First-principles data

- clean TiN(100), reaction HfCl4 → HfCl3* + Cl* at a full inhibitor layer of 3-hexyne (bound by hexyne → C6H9* + ½ H2; 2.8 per nm²), less one molecule per cell,, slab cell with a surface area of 1.78 nm²: r2SCAN+rVV10 (remark: not checked against measurements; its electronic state is in doubt) ΔE‡ relative to the separated reactants -1.16 eV, surface reaction barrier starting from the adsorbed state 0.90 eV, ΔETS = ETS(with inhibitor) − ETS(without inhibitor), best site on each surface 0.89 eV, adsorbed-product state energy with respect to the isolated reactants -1.25 eV
- wurtzite AlN (P63mc), Tc on Al's site, in its lowest form at each charge: HSE06 (remark: not checked against measurements) V_rel (q = 0) 4.1 Å³, slope of the defect formation energy versus biaxial strain in the (001) plane (tensile positive) for charge state 0 -159 meV/%, slope of defect formation energy vs. axial tensile strain, uniaxial stress in the [100] direction, q = 0 -56 meV/%
- Pd2Si (P-62m), 0.2 at% Si above stoichiometry: PBEsol + transition-state theory with r2SCAN vibrations (remark: the same calculation in r2SCAN missed its lab check on diffusion in compounds; the vibrations may not be converged with the k-points; the crystal distorts easily, so it may depend on the cell; may be far off, as the crystal is nearly unstable; a lower path may exist) log₁₀ of the c-axis Pd diffusivity for net mass transport (not the tracer diffusivity) in cm²/s at 100 °C -25.0, log₁₀ of the c-axis Pd diffusivity for net mass transport (not the tracer diffusivity) in cm²/s at 300 °C -17.3, log₁₀ of the c-axis Pd diffusivity for net mass transport (not the tracer diffusivity) in cm²/s at 400 °C -15.2
- Mo((CH3)3CN)2(N(CH3)2)2 adsorbed on Mo(321): rev-vdW-DF2 (remark: this method missed its lab check on binding energies; some starts fell apart, so it may be short-lived) adsorption Gibbs free energy ΔG_ads(T, p) at T = 200 °C and p = 10 Pa, harmonic approximation -2.81 eV, adsorption Gibbs free energy ΔG_ads(T, p) at T = 300 °C and p = 10 Pa, harmonic approximation -2.42 eV, adsorption Gibbs free energy ΔG_ads(T, p) at T = 400 °C and p = 10 Pa, harmonic approximation -2.04 eV
- Al_Ga-F complex near the a-Al2O3/a-InGaZnO4 interface, 2.2 Å into the a-InGaZnO4 from interface 1: HSE06 (remark: one site in one model) M_tot (spin) for charge state -1 0.00 μB
- gas-phase reaction Hf(tBu)4 → Hf(tBu)3 + tBu: r2SCAN-D4//PBE0-D3(BJ) (remark: not checked against measurements; the functionals disagree widely) reaction enthalpy for bond cleavage at 298 K 257.8 kJ/mol
- bare NiSi(010), in the setting Pnma, whose b is the shortest axis, C atom (in C2F3O; bonded to O and C, and to Si and Ni of the surface) of reacted CF3COOH (split into OH (on Si) and C2F3O (on Ni and Si)), coverage 0.89 per nm²: PBEsol ΔSCF on r2SCAN+rVV10 geometries (remark: not checked against measurements; the thin slab distorts; the surface is metastable, as it has a lower form; other products may be lower) C 1s core-level shift relative to C bonded to 2 O and one C in gas-phase CF3COOH after adding the work function of the adsorbate-free surface -6.87 eV
- low quartz (SiO2), (Al_Si–H_i) defect complex, charge -1, spin 1/2, about C1 symmetry, nucleus: O with 1 Si at 1.57 Å and 1 Al at 1.73 Å, 2.42 Å from the atom with the most spin: HSE06 (remark: this charge is never the stable one) isotropic hyperfine interaction with the oxygen-17 nucleus -11.0 MHz, anisotropic ¹⁷O hyperfine coupling constant b (A∥ = a + 2b) -5.57 MHz, ¹⁷O quadrupole coupling constant -3.70 MHz, η 0.23, N↑ − N↓ in the atom's Voronoi cell 0.029 electrons, s contribution to the site's PAW-sphere spin magnetisation 0.001 electrons
- gas-phase dissociation PH2(NHtBu) → PH2 + NHtBu: r2SCAN-D4//ωB97X-D3(BJ) (remark: not checked against measurements) D_0 2.76 eV
- bare W(110), tricarbonyl(trimethylenemethane)ruthenium adsorbed on a full inhibitor layer of aniline (bound by aniline → C6H6N* + ½ H2; 2.0 per nm²), less one molecule per cell,, 1.48 nm² cell: transition-state theory on r2SCAN+rVV10 (remark: not checked against measurements; the adsorbed molecule has taken so much charge that it has all but reacted; with estimated vibrations) Arrhenius activation energy of molecular desorption at 250 °C 6.38 eV, log10(A_des / s⁻¹) for molecular desorption at 250 °C 20.3, common logarithm of k_des in s⁻¹ for the molecularly adsorbed species leaving intact at 150 °C -55.7, common logarithm of k_des in s⁻¹ for the molecularly adsorbed species leaving intact at 250 °C -41.1, common logarithm of k_des in s⁻¹ for the molecularly adsorbed species leaving intact at 350 °C -31.3
- a-HfO2 (6.7 OH/nm²), reaction O-H* + HfCp(NMe2)3 → O-Hf(C5H5)(NMe2)2* + HNMe2 (HfCp(NMe2)3 = (cyclopentadienyl)tris(dimethylamido)hafnium) at a full inhibitor layer of trimethoxy(propyl)silane (bound by Si(nPr)(OMe)3 + H* → SiC5H13O2* + CH4O; 2.5 per nm²), 1.19 nm² periodic slab, gas held at 10 Pa: transition-state theory on r2SCAN+rVV10 (remark: not checked against measurements; from a constrained structure, not a true saddle; one patch of a glass that a learned potential made; the final products' energy is unknown; with estimated vibrations) log10 of the net rate per site in s⁻¹ at 150 °C, ignoring competing reactions -47.6, log10 of the net rate per site in s⁻¹ at 250 °C, ignoring competing reactions -39.9, log10 of the net rate per site in s⁻¹ at 350 °C, ignoring competing reactions -34.6
- diamond (C), v_C defect, minimum-energy configuration at every charge state: DD-r2SCAN (remark: the spin is unsure) V_rel (q = 0) 1.0 Å³, minimum dE_f/dε over defect orientations for biaxial tensile strain in the (001) plane, charge state 0 -120 meV/%, upper bound over defect orientations of the formation energy change per unit tensile biaxial strain in the (001) plane, defect charge 0 -16 meV/%, dE_f/dε for uniaxial stress ∥ [110] (ε > 0 in tension, q = 0, min. over orientations) -59 meV/%, strain derivative of the defect formation energy for uniaxial stress along [110] (tensile strain positive), charge state 0, maximum over defect orientations -8 meV/%
- Cl substituting for Al at the coincidence interface of Al3Sc(111) with Ti(0001), one solute atom per 0.87 nm², matched at 1:4 surface cells, rotated by 0°, Ti strained by -1.6% and -1.6%: r²SCAN (remark: this method missed its lab check; an idealized interface, with no sites tried inside the Ti; the conductor would break within itself first) Rice-Wang strengthening energy per solute atom (positive = strengthening, negative = embrittling), solute remaining on the Ti surface -2.76 eV, ΔW_sep (solute on the Ti fracture surface) -0.51 J m-2
- surface reaction TiF3_ad → TiF2_ad + F_ad on Si-precovered, Si-terminated C54-TiSi2(111) (8.8 Si_ad nm⁻²), lateral cell area: 1.36 nm²: rev-vdW-DF2 (remark: this method puts whole depositions too far uphill) ΔEr (each adsorbed species calculated separately) -0.12 eV
- amorphous InGaZnO4, O atom (of a hydroxyl; neighbours Ga at 1.97 Å (which has 5 O), Ga at 2.09 Å (5 O), Zn at 2.35 Å (5 O); H at 0.971 Å; 0.97 Å from the defect) at interstitial H (charge -1; as a hydroxyl; nearest metals Ga at 2.5 Å, Ga at 2.5 Å, Ga at 2.8 Å, Ga at 2.9 Å and In at 3.0 Å): HSE06 on r2SCAN geometries (remark: such values missed their lab check; a learned potential made the glass; metals trap two of the electrons, and in HSE06 such forms are almost never as stable as charge +1; includes a lasting rearrangement of the glass) ¹⁷O QCC (C_Q) -6.62 MHz, quadrupole asymmetry parameter η 0.26
- reaction FeBr(CO)(g) → Fe(CO)(g) + Br(g): PBE0-D3(BJ)//ωB97X-D3(BJ) (remark: not checked against measurements; a ground state's spin is unsure) D_0 4.29 eV
- In adatom on a free-standing graphene sheet with a C monovacancy edged by 3 N dopants, one on each rim site: HSE06+rVV10 on r2SCAN+rVV10 geometries (remark: not checked against measurements) Eb for penetration through the sheet, from the landing site 5.29 eV
- α-Al2O3 (R-3c), Ir on Al's site, net spin 2 μB at charge +2 and 1 μB at charge +1: r²SCAN mass-weighted structural difference ΔQ = (Σ mi ΔR_i²)^½ between charge states +2 and +1 0.95 amu^½ Å, largest atomic displacement between the +2 and +1 charge states 0.10 Å
- the gas-phase dissociation OsO → Os + O: PBE0-D3(BJ)//ωB97X-D3(BJ) (remark: not checked against measurements; a ground state's spin is unsure; lacks the spin-orbit correction) D_0 5.01 eV
- cubic BAs (F-43m), Y_B defect, 1×10²⁰ cm⁻³ neutral defects, yttrium relaxed off-site into a vacancy–interstitial-like configuration: PBEsol (partly with r2SCAN force constants) + T-matrix and Boltzmann transport (remark: the same calculation in r2SCAN missed its lab check; from a small supercell, whose images affect the defect strongly) reduction in lattice thermal conductivity at 300 K 93 %, increase in thermal resistivity at 300 K 10 m K/kW
- interstitial Mg in OSG (SiCOH) (a quarter of bridging linkages CH2), EF at midgap: DD-PBE0 on r2SCAN geometries (remark: not checked against measurements; the glass is a bond-switching model; no lower charge was tried) most stable charge state 2 e
- PH3 over fluorinated β-Ga2O3(010) bearing F at 2.9 nm⁻² in terminal and 8.7 nm⁻² in bridging sites, adsorbed without dissociation, 0.73/nm²: HSE06-D3//r2SCAN+rVV10 (remark: not checked against measurements; the surface is metastable, as it has a lower form; a bond of the surface opens) adsorption energy, defined as E(adsorbate/surface) − E(surface) − E(free adsorbate) -1.50 eV
- LiF (100), reaction Li* + F* + CH3OH(g) → Li vacancy + Li(OCH3)(g) + HF(g) at a top Li atom (originally bonded to 5 F), A = 1.18 nm² per surface cell: rev-vdW-DF2//r2SCAN+rVV10 (remark: r2SCAN+rVV10 missed its lab check on which materials etch) energy of the overall reaction per atom removed 4.49 eV
- wurtzite GaN (P63mc), vacancy of N next to interstitial H, charge +2, C3v symmetry: r²SCAN (remark: the H fills the vacancy) mean H–Ga distance over 3 neighbors of the defect H atom in a 72-site cell with one k-point 2.082 Å, net spin magnetic moment 0 μB
- short-circuited Mo(110)/Hf0.5Zr0.5O2(001)/Mo(110) capacitor with a polar Pca2_1 film, tFE = 6 cation layers, cation-ordered, Mo (bcc) strained to the FE, abrupt interfaces, single domain, P referenced to Fm-3m fluorite: LDA on r2SCAN+rVV10 geometries (remark: not checked against measurements; the film is so thin that its interfaces distort its middle) out-of-plane electric field in the film (negative when opposite to the polarization) -1.1 MV/cm
- SiC (P63mc), basal 30° Shockley partial, 4H polytype, Burgers vector 1/3⟨1-100⟩, line along ⟨11-20⟩, glide plane (0001), core structure: glide set, with its core atoms paired along the line, dipole array with cores 17 Å apart: r²SCAN (remark: the same calculation in HSE06 missed its lab check) highest occupied level relative to the bulk VBM, over both cores (bulk band gap 2.61 eV) 0.44 eV, E_LUMO − E_VBM(bulk), lowest over both cores (bulk Eg = 2.61 eV) 2.44 eV
- the gas-phase dissociative electron attachment e⁻ + MoO(NMe2) → MoO⁻ + NMe2: B2GP-PLYP-D3(BJ)//ωB97X-D3(BJ) (remark: not checked against measurements; a ground state's spin is unsure) thermodynamic energy threshold E_thr at 0 K 2.72 eV
- non-crystalline In–Ga–Zn oxide with [In]:[Ga]:[Zn] = 3:1:1, O atom (neighbours Zn at 1.99 Å (which has 4 O), In at 2.12 Å (6 O), In at 2.16 Å (5 O), In at 2.34 Å (5 O); 2.47 Å from the defect) at interstitial H (charge -1; as H on metal; nearest metals In at 1.9 Å, In at 2.1 Å, In at 2.9 Å, In at 3.2 Å and In at 3.7 Å): HSE06 on r2SCAN geometries (remark: such values missed their lab check; a learned potential made the glass; usually not the lowest form at this charge; includes a lasting rearrangement of the glass) ¹⁷O QCC (C_Q) 4.71 MHz, quadrupole asymmetry parameter η 0.06
- second intermediate in the aqueous cleavage of the Si-N bond of Si(NH2)2F-N(SiH3)2 (a cluster model of silicon nitride) by water, 3 further explicit waters, in pure water, associative path; at this point: adduct: ωB97M-V/SMD//B3LYP-D4 Si-N WBO (bond to leaving group) 0.68, IAO-derived charge of the silicon center 1.80 e, partial charge on the leaving nitrogen from intrinsic atomic orbital analysis -1.34 e, Wiberg index of the Si–O bond just formed 0.70
- Rh (Fm-3m), compressed along the [111] axis, cell otherwise free to relax: r²SCAN (remark: run without spin, though a magnetic state lies lower at the highest stress; past the first instability in r2SCAN) d_min(Rh–Rh) at peak stress (neighbor pairs of the unstrained lattice) 2.5 Å, d_max(Rh–Rh) at peak stress over the neighbour pairs of the undeformed lattice 2.88 Å
- an extra Na atom in amorphous SiO2 of ordinary density, built by bond switching, charge +1, Fermi level at mid-gap, mean over cells' lowest sites: r²SCAN (remark: not checked against measurements; the glass is a bond-switching model) solution energy relative to bulk Na -1.81 eV, solution energy referenced to the isolated Na atom -2.89 eV
- non-crystalline In–Ga–Zn oxide with [In]:[Ga]:[Zn] = 1:3:6, O atom (bonded to 2 In and 2 Zn; to 2 In and 1 Zn without the defect; 3.67 Å from the defect) at an O vacancy holding one H (charge -1; as H on metal; the missing O was bonded to 1 In, 1 Ga and 1 Zn; nearest metals Ga at 2.1 Å, Zn at 2.3 Å, Zn at 3.1 Å, In at 3.4 Å and Zn at 3.5 Å): HSE06 on r2SCAN geometries (remark: such values missed their lab check; a learned potential made the glass; it may ionize in a larger cell; metals trap two of the electrons, and in HSE06 such forms are almost never as stable as charge +1; the sign means little, as η is near 1) ¹⁷O QCC (C_Q) -2.42 MHz